Ba2ZrPbO6 [P4/mmm] by PBE -> Hill shear modulus 75.75 GPa, polycrystalline Young's modulus (Hill) 189.2 GPa, elastic stiffness coefficient c11 244.2 GPa, elastic stiffness coefficient c12 68.10 GPa, elastic stiffness coefficient c13 67.38 GPa
ZrWMo2S8 (zirconium tungsten molybdenum sulfide) [Pmm2] by GFN1-xTB (tight binding) (remark: doubtful: it relaxed to a cell whose proportions differ from the given one's by over 8%) -> minimum optical phonon frequency ω_min at the Γ point (imaginary modes negative) 22.64 cm-1
NbW3S8 [Imm2], -1% biaxial strain in the (010) plane by r²SCAN+D3(BJ) -> average volume per atom 17.9 Å³/atom
ScYO3 [P3m1] by HSE06 -> calculated band gap 5.23 eV [experiment: ScYO3 (phase not stated): band gap = 5.8 eV (film, co-sputtered on Ge)]
PbSi7 (lead silicide) [Pm] by r²SCAN -> average volume per atom 22.1 Å³/atom
LaAsO4 [I41/amd], 8 GPa by HSE06+D3(BJ)-ATM -> calculated smallest direct gap 6.398 eV
TiAl3-type TaGa3, 3 GPa by PW91 -> DOS within ~0.2 eV of EF 0.202 states/eV per atom
Fe2CoAl intermetallic [P4/mmm], +4.5% shear deformation between [110] and [001] by PBEsol -> net magnetic moment μ 1.37 μ_B/atom
Cd4S3Te [P3m1], -1.2% biaxial strain in the (0001) plane by Stillinger-Weber (force field) -> strain energy 2.972 meV atom⁻¹, average in-plane stress (σxx + σyy)/2 (tensile > 0) -1.516 GPa
CrZnSe2 [P3m1] by PET-OMat-S (machine-learned potential) (remark: without LO-TO splitting) -> highest phonon wavenumber at q = 0 (without LO–TO splitting) 224 cm-1
Pt4SiGe3 [Pm], -3.6% biaxial strain in the (001) plane, other dimensions held by PBEsol -> DOS within ~0.2 eV of EF 0.444 states/eV per atom
WHf3O8 (tungsten hafnium oxide) [P2/m], lattice fixed to that of WRu3O8 by r²SCAN -> average nearest-neighbor distance 1.989 Å, mean distance d_avg of the 6 nearest atoms from the Hf site 2.010 Å